{"compound": "rocksalt zirconium mononitride", "space_group": "No. 225", "method": "DFT (PBE)", "density of states within about 0.2 eV of the Fermi energy [states/eV per atom]": 0.334, "average vF [10⁵ m/s]": 10.25}